Q: What does rev-vdW-DF2 give for SiHI3(ads) → SiHI2(ads) + I(ads) on Si-terminated RhSi(011) (MnP type, axes b < a < c) (remark: not checked against measurements)?
A: The reaction energy relative to isolated adsorbed species, without coadsorbate interactions is -1.78 eV.

Task: estimate the rev-vdW-DF2 result for the reaction CH3C(N)NC(CH2)O* → CH3C(N)NC(CH)O* + H* on Cu(111) (remark: not checked against measurements).
Answer: reaction energy relative to isolated adsorbed species, without coadsorbate interactions 0.79 eV